DFT results

r²SCAN+D3(BJ)-ATM predicts that Sr4TiSnO8 in C2/m (remark: doubtful: the cell and its end members may not have kept one structure) has an excess enthalpy over a mechanical mixture of Cmce Sr2SnO4 and Cmce Sr2TiO4 of 4.750 meV/atom.